DFT results

K2CdMnBr6 [P2_1/c, No. 14] by r2SCAN+U+rVV10 → energy above the convex hull 25 meV atom⁻¹, theoretical density 4.11 g/cm^3
Tl2Cu3Br8 [C2/m, No. 12] by r2SCAN+U+rVV10 → CIE L* 48, CIE 1976 a* coordinate 17, colour coordinate b* 22, CIELAB chroma C* 28
Ba2Ga2Al3 [C2/m, No. 12] by r2SCAN → electric field gradient (EFG) V_zz at barium nuclei -4.27 ×10²¹ V/m², η of the EFG at Ba 0.46, modulus of the barium nuclear quadrupole coupling e²Qq/h 24.4 MHz, maximum barium nuclear quadrupole resonance (NQR) frequency 12.6 MHz, electric field gradient (EFG) V_zz at gallium nuclei 7.72 ×10²¹ V/m², η of the EFG at Ga 0.04
RbNbF5 [C2/c] by r2SCAN → volume 18.4 A^3/atom
BaRu2O6 [Pbam] by r2SCAN → modulus of the ruthenium nuclear quadrupole coupling e²Qq/h 28.0 MHz, maximum ruthenium nuclear quadrupole resonance (NQR) frequency 7.72 MHz
Y2NiPd [P2_1/m, No. 11] by r2SCAN → average Bader volume of Y 16.6 Å³, average Bader volume of Ni 23.8 Å³, average Bader volume of Pd 27.7 Å³
LaCuPb [P6_3/mmc, No. 194] by r2SCAN → interband ε_2 at 0.5 eV 9.1, interband ε_2 at 0.75 eV 12, interband ε_2 at 1 eV 43, interband ε_2 at 1.25 eV 35, interband ε_2 at 1.5 eV 28, interband ε_2 at 2 eV 13
NpBrCl2 [Cc, No. 9] by r2SCAN+rVV10 → magnetization 0.35 T
Ba3MnSb2O9 [C2/c] by r2SCAN+U → VB1–VB2 splitting in the spin channel of the VBM 0.00 eV
Sr2PtZn2 [C2/m, No. 12] by r2SCAN → unscreened Drude ħω_p 3.29 eV, smallest principal Drude plasma energy ħω_p 2.77 eV, energy of the lowest plasmon mode 10.96 eV, −Re(ε)/Im(ε) at a wavelength of 633 nm 0.30, solar absorptance at zero transmittance 40 %, luminous transmittance T_lum for a 10 nm thin film 37 %
Y4TeS2 [R-3m, No. 166] by r2SCAN+rVV10 → net μ_spin (SOC) 0.19 μB per formula unit
CmBr4 [P-1, No. 2] by r2SCAN+rVV10 → energy above the convex hull 26 meV atom⁻¹, energy of cohesion 3.63 eV/atom, theoretical density 5.76 g/cm^3, M_tot 0.00 μB per formula unit, SOC-corrected formation energy -1.600 eV/atom